{"compound": "Ta4WNbC6", "space_group": "P3m1", "method": "PET-OMAD-S (machine-learned potential)", "remark": "without LO-TO splitting", "maximum zone-center phonon frequency (no LO-TO splitting) [cm^-1]": 704}